Calculations on the reaction O-[C3H9Si]* + RuCp2 → O-Ru(C5H5)* + [C3H9Si]C5H5 (RuCp2 = bis(cyclopentadienyl)ruthenium) at a full inhibitor layer of (dimethylamino)trimethylsilane (bound by SiMe3(NMe2) + H* → SiC3H9* + C2H7N; 2.8 per nm²), less one molecule per cell, on a-SiO2 slab with 4.1 surface OH per nm² (1.45 nm² cell, gas at 10 Pa) with transition-state theory on rev-vdW-DF2//r2SCAN+rVV10 (remark: not checked against measurements; a higher saddle may lie on the way; an unconfirmed saddle; one patch of a glass that a learned potential made; the slab has a lower form; with estimated vibrations) yield a log10 of the rate constant from the adsorbed state in s⁻¹ at 250 °C of -25.9.